First-principles data

Task: estimate the r2SCAN result for an O-on-As substitution paired with a Ga vacancy (OAs–VGa) in zinc blende gallium arsenide (in its lowest form at each charge).
Answer: trap level E<sub>t</sub> − E<sub>v</sub> (0/−) 0.12 eV, linear pressure coefficient of ε(0/-1) − E<sub>VBM</sub> -11 meV/GPa and ∂(E<sub>CBM</sub> − ε(0/-1))/∂P 121 meV/GPa